First-principles data

With HISS, we obtain for O-deficient site (V_O) with added S close to the a-HfO2/a-InGaZn4O7 interface (0.6 Å into the amorphous InGaZn4O7 from interface 1) (remark: one site in one model; a metastable level in HSE06; the same calculation in HSE06 missed its lab check) an Et − Ev (+1/0), a-InGaZn4O7 of 1.44 eV. Calculations on oxygen vacancy with 2 incorporated hydrogen atoms near the interface of amorphous Al2O3 on amorphous InGaZn4O7 (1.0 Å into the amorphous InGaZn4O7 from interface 1) with TASK (remark: one site in one model; one charge is only metastable; the same calculation in HSE06 missed its lab check) yield an Et − Ev (+2/+1), a-InGaZn4O7 of 4.11 eV.